Calculated properties

Compound, System, Method, Remark, Bond dissociation energy at 0 K [eV]
gas-phase dissociation GeMe(OH) → Ge(OH) + CH3, -, PBE0-D3(BJ)//ωB97X-D3(BJ), not checked against measurements, 2.72
gas-phase dissociation IrCp(CO)(SMe2) → IrCp(SMe2) + CO, -, B2GP-PLYP-D3(BJ)//ωB97X-D3(BJ), not checked against measurements; a ground state's spin is unsure, 3.12
the gas-phase dissociation MoF(OH) → Mo(OH) + F, -, B2GP-PLYP-D3(BJ)//ωB97X-D3(BJ), not checked against measurements, 5.43
reaction InF(NH2)2(g) → InF(NH2)(g) + NH2(g), -, B2GP-PLYP-D3(BJ)//ωB97X-D3(BJ), not checked against measurements, 2.93
gas-phase HCHO fragmenting into HCO and atomic hydrogen, -, PBE0-D3(BJ)//ωB97X-D3(BJ), not checked against measurements, 3.61
reaction H2NCH2CH2NH2(g) → NH2CH2CH2(g) + NH2(g), parent molecule: ethylenediamine, ωB97M-V//ωB97X-D3(BJ), not checked against measurements, 3.67
gas-phase AlH3(OH2) fragmenting into AlH2(OH2) and atomic hydrogen, -, r2SCAN-D4//ωB97X-D3(BJ), not checked against measurements, 3.54
gas-phase dissociation HfEt(NMe2) → HfEt + NMe2, -, r2SCAN-D4//ωB97X-D3(BJ), not checked against measurements; the spin-orbit correction may lower a closed shell slightly too much, 3.92
gas-phase dissociation TiCl2(OMe)2 → TiCl(OMe)2 + Cl, -, B2GP-PLYP-D3(BJ)//ωB97X-D3(BJ), not checked against measurements, 4.26
reaction AlO(OH)(g) → AlO(g) + OH(g), -, B2GP-PLYP-D3(BJ)//ωB97X-D3(BJ), not checked against measurements, 4.96
gas-phase dissociation Rh(NMe2) → Rh + NMe2, -, r2SCAN-D4//ωB97X-D3(BJ), not checked against measurements; a ground state's spin is unsure; an atom's spin-orbit lowering may be too small, 2.25
gas-phase dissociation W(NtBu)(NMe2)2 → W(NMe2)2 + NtBu, -, r2SCAN-D4//ωB97X-D3(BJ), not checked against measurements; a ground state's spin is unsure, 5.88
gas-phase dissociation ScCl3(NHMe2) → ScCl3 + HNMe2, -, r2SCAN-D4//ωB97X-D3(BJ), not checked against measurements, 1.78
gas-phase dissociation La(iPrCp)3 → La(iPrCp)2 + iPrCp, -, PBE0-D3(BJ)//ωB97X-D3(BJ), not checked against measurements, 4.13
gas-phase ICl3 fragmenting into ICl2 and atomic chlorine, -, ωB97M-V//ωB97X-D3(BJ), not checked against measurements, 1.58
the gas-phase dissociation TiF(OH) → TiF + OH, -, r2SCAN-D4//ωB97X-D3(BJ), not checked against measurements, 5.17
gas-phase dissociation Ti(CF3)(OMe)3 → Ti(CF3)(OMe)2 + OCH3, -, ωB97M-V//ωB97X-D3(BJ), not checked against measurements, 3.95
gas-phase HfCl(OH)3 fragmenting into Hf(OH)3 and atomic chlorine, -, PBE0-D3(BJ)//ωB97X-D3(BJ), not checked against measurements, 5.30
the gas-phase dissociation SnH2Me2 → SnH2Me + CH3, -, PBE0-D3(BJ)//ωB97X-D3(BJ), not checked against measurements, 2.86
gas-phase ZnCl(NiPr2) fragmenting into Zn(NiPr2) and atomic chlorine, -, r2SCAN-D4//ωB97X-D3(BJ), not checked against measurements, 4.64
gas-phase dissociation GeMe2I → GeMe2 + I, -, r2SCAN-D4//ωB97X-D3(BJ), not checked against measurements; a structure keeps a stray imaginary mode, 2.14
gas-phase C2H3Cl fragmenting into C2H3 and atomic chlorine, parent molecule: chloroethylene, PBE0-D3(BJ)//ωB97X-D3(BJ), not checked against measurements, 4.03
gas-phase MnCl(CO)4 fragmenting into Mn(CO)4 and atomic chlorine, -, B2GP-PLYP-D3(BJ)//ωB97X-D3(BJ), not checked against measurements; a ground state's spin is unsure; spin-contaminated, 3.94
gas-phase WF2Cl fragmenting into WFCl and atomic fluorine, -, PBE0-D3(BJ)//ωB97X-D3(BJ), not checked against measurements; a ground state's spin is unsure, 5.67
reaction CoH(CO)(g) → CoH(g) + CO(g), -, B2GP-PLYP-D3(BJ)//ωB97X-D3(BJ), not checked against measurements; spin-contaminated; an electronic state is unsure, 2.35
reaction SnF4(CO)(g) → SnF4(g) + CO(g), -, ωB97M-V//ωB97X-D3(BJ), not checked against measurements, 0.25
the gas-phase dissociation NiCpH → NiH + Cp, -, PBE0-D3(BJ)//ωB97X-D3(BJ), not checked against measurements, 2.82
gas-phase dissociation GeH2(iPr) → GeH(iPr) + H, -, CCSD(T)//ωB97X-D3(BJ), not checked against measurements, 2.41
the gas-phase dissociation TaCl5(SMe2) → TaCl4(SMe2) + Cl, -, r2SCAN-D4//ωB97X-D3(BJ), not checked against measurements, 3.77
gas-phase AlCl(OH2) fragmenting into Al(OH2) and atomic chlorine, -, r2SCAN-D4//ωB97X-D3(BJ), not checked against measurements; a structure keeps a stray imaginary mode, 5.12
gas-phase CrF3 fragmenting into CrF2 and atomic fluorine, -, B2GP-PLYP-D3(BJ)//ωB97X-D3(BJ), not checked against measurements, 4.54
gas-phase NbOF3 fragmenting into NbOF2 and atomic fluorine, -, PBE0-D3(BJ)//ωB97X-D3(BJ), not checked against measurements, 6.11